Calculated properties

Formula & Symmetry & System & Method & Remark & Total spin moment m_s of the cell [μ_B] & Maximum spin magnetic moment on a single atom [μ_B] \\
\hline
InGaAl4As6 & P2 & As-site S (S(As)) (next to 4 Al), 1 out of 12 & DFT-r2SCAN & doubtful & 0.002 & 0.000 \\
InAlS3 & P63/mmc & neutral missing Al atom (v(Al)), periodic cell with 30 atoms & DFT-PBE & doubtful & 0.249 & 0.051 \\